First-principles data

Formula  Space group  Method  Remark  Mean distance from the Ag site to its first shell of neighbours [Å]
Ag2Nb4O11  C2/m  GGA-PBEsol  -  2.253
Ag4TeO5  P-1  GGA-PBEsol  doubtful: the result may have an error that comes from the set-up or the analysis  2.550